DFT-PBE predicts that PbSnSi$_{6}$C$_{4}$Ge$_{4}$ (Pm) has a mean atomic volume of 17.3 Å³/atom.

DFT (r2SCAN) gives $\mathrm{Cl_{O}}$ (site 3 of 6) in Ti$_{2}$ZrPb$_{3}$O$_{9}$ (Pmm2) (1 in 18) a calculated energy separation between the highest filled and lowest empty states of 0.000 eV.

DFT-PBE gives neutral $\mathrm{Ga_{Al}}$ in AlGa$_{2}$As$_{3}$ (Cm) (30-atom cell) an average outward relaxation of the first-neighbor shell around the defect of 0.013 Å and a greatest distance moved by any host atom of 0.013 Å.

DFT-PBE gives a sheet of Nb$_{2}$PdS$_{6}$ a lattice parameter along the a axis of 3.280 Å, a length of lattice vector b of 18.27 Å, a nearest-neighbor distance averaged over all atoms of 2.418 Å, a z$_{max}$ − z$_{min}$ of the atomic positions of 3.669 Å and a S–neighbour distance averaged over the 3 closest atoms of 2.480 Å.

DFT-PBE predicts that $\mathrm{Cd_{Cu}}$ in Cu$_{2}$O (Pn$\bar{3}$m) (1 in 16) has a lattice parameter along the a axis of 4.378 Å, an average of the 2 shortest interatomic distances from the doping site of 2.281 Å and a ΔV$_{atom}$/V$_{atom}$ of 4.097 %.

DFT-PBE predicts that FeSi-type RuSi(001) surface (7.1 Å film) has a nearest-neighbor distance averaged over all atoms of 2.428 Å, a slab thickness between the outermost nuclei of 5.490 Å and a closest atom–atom distance of 2.418 Å.

DFT-PBE gives In2GaAl3P6 (P31m) a ΔH$_{f}$ of -0.44 eV/atom.

DFT-PBEsol predicts that TiHfO$_{4}$(100) surface (C2/m) (15.1 Å film) has a surface energy σ of 1.05 J/m^2.

revPBE predicts that Co$_{2}$Fe (P$\bar{3}$m1) has a calculated band-gap energy of 0.00 eV.

DFT (r2SCAN) predicts that C11b AlCr$_{2}$(100) surface (4.4 Å film) (remark: doubtful) has a calculated band-gap energy of 0.00 eV.

DFT-PBE predicts that the (100) surface of MoRuN2 (Pnnm) (7.4 Å film) has a nearest-neighbor distance averaged over all atoms of 2.005 Å, a slab thickness between the outermost nuclei of 6.391 Å and a closest atom–atom distance of 1.957 Å.

DFT-PBE gives a (100) film of WMoGe2Si2 (about 8 Å thick (on the ordered crystal's own axes), with Hf for the outermost Ge) a density of states within about 0.2 eV of the Fermi energy of 0.678 states/eV per atom.

DFT-PBE predicts that beta-AlLi(110) surface (Fd$\bar{3}$m) (4.5 Å film) has a nearest-neighbor distance averaged over all atoms of 2.697 Å, a slab thickness between the outermost nuclei of 2.607 Å and a closest atom–atom distance of 2.634 Å.

PBE+D3(BJ) gives $\mathrm{N_{O}}$ (next to 1 Al and 2 Ga) in AlGaO$_{3}$ (Cm) (1 in 18) a net spin magnetization integrated over the cell of 1 μ_B and a largest single-site spin moment (m$_{max}$) of 0.796 μ_B.

DFT-PBEsol predicts that AgHf$_{2}$(100) surface (I4/mmm) (6.4 Å film) has a density of states within about 0.2 eV of the Fermi energy of 1.269 states/eV per atom.

optB88-vdW gives neutral $\mathrm{H_{i}}$ in cubic ZrMnF$_{6}$ (Fm$\bar{3}$m) (32-atom cell) a net spin magnetization integrated over the cell of 21 μ_B and a largest single-site spin moment (m$_{max}$) of 4.626 μ_B.

DFT (r2SCAN) gives P substituting for S in pyrite-type NiS2 (Pa-3) (1 in 16) a density of states within about 0.4 eV of the Fermi energy of 0.679 states/eV per atom.

SevenNet-0 (machine-learned potential) predicts that Ni$_{2}$PtFe$_{3}$(100) surface (Cmmm) (7.3 Å film) has a surface energy σ of 1.75 J/m^2.

DFT (LDA) predicts that ZrGeSi$_{2}$N$_{4}$O$_{2}$ (P1) has a Zr–neighbour distance averaged over the 4 closest atoms of 2.022 Å.

r2SCAN+D3(BJ) gives I substituting for Te (next to 2 Hf and 1 Ta) in HfTaTe4 (P2/m) (1 in 16) a lattice parameter along the a axis of 6.625 Å, a length of lattice vector b of 3.834 Å, a lattice constant c of 6.847 Å, an average of the 3 shortest interatomic distances from the doping site of 2.970 Å and a ΔV$_{atom}$/V$_{atom}$ of 1.214 %.

DFT-PBE predicts that $\mathrm{Ga_{Ge}}$ (site 1 of 2) in ZrHfGe$_{2}$O$_{8}$ (I$\bar{4}$) (1 in 4) has a lattice parameter along the a axis of 4.927 Å, a lattice constant c of 10.62 Å, an average of the 4 shortest interatomic distances from the doping site of 1.881 Å and a ΔV$_{atom}$/V$_{atom}$ of 0.923 %.

DFT-PBEsol gives GaIn$_{4}$As$_{2}$Sb$_{3}$(010) surface (Cm) (6.7 Å film) an ionization potential (IP) of 4.72 eV.

DFT-PBEsol gives MnP-type PdGe(010) surface (5.3 Å film) a surface energy σ of 1.30 J/m^2.

DFT-PBEsol predicts that TiSiC$_{2}$ (P6$_{3}$mc) has a ΔH$_{f}$ of -0.09 eV/atom.

DFT-PBEsol gives RuNbTi$_{4}$C$_{3}$N$_{3}$ (Pm) a density of states within about 0.4 eV of the Fermi energy of 0.308 states/eV per atom and an energy of mixing ΔE$_{mix}$ (reference states: Ti$_{4}$Nb$_{2}$C$_{3}$N$_{3}$ and Ti$_{4}$Ru$_{2}$C$_{3}$N$_{3}$, both in space group Pm) of -24.97 meV/atom.

DFT-PBEsol predicts that Zn$_{5}$S$_{3}$Se$_{2}$(11$\bar{2}$0) surface (R3m) (5.8 Å film) has an ionization potential (IP) of 6.00 eV.

LDA (VWN) gives CuAl$_{2}$(100) surface (C2/m) (20.1 Å film) a calculated band-gap energy of 0.00 eV. Measurements on bulk CuAl2 (CuAl2 type, I4/mcm) find a band gap of 0 eV (a metal, no gap).

DFT-PBEsol gives Zn$_{3}$MgO$_{4}$ (Pm$\bar{3}$m) a mean atomic volume of 9.7 Å³/atom.

RPBE predicts that the (10-11) surface of hexagonal Na3Sb (P63/mmc) (8.3 Å film) has an ionization potential (IP) of 2.69 eV. When Na3Sb (P63/mmc) is measured, the ionisation energy is 3.1 eV (film, photoelectric threshold energy, photoemission threshold).

DFT-PBEsol predicts that Al$_{2}$GaInScN$_{5}$ (Cm) has an In–neighbour distance averaged over the 4 closest atoms of 2.138 Å and a Sc–neighbour distance averaged over the 4 closest atoms of 2.068 Å.

DFT-PBEsol gives $\mathrm{Sn_{Mo}}$ (site 2 of 2) in δ3-MoN (1 in 16) a substitution energy E$_{sub}$ of 4.88 eV.

DFT-PBEsol gives neutral $\mathrm{Sc_{In}}$ in InSc$_{3}$N$_{4}$ (I4/mmm) (32-atom cell, from the pure elements) a ΔE$_{f}$ of -4.81 eV.